DFT results

[PBE] Sc₂Sb₂Se₃STe₂, 2D form: mixing energy relative to isostructural ScSbSe₂Te and ScSbS₂Te sheets = -16.21 meV/atom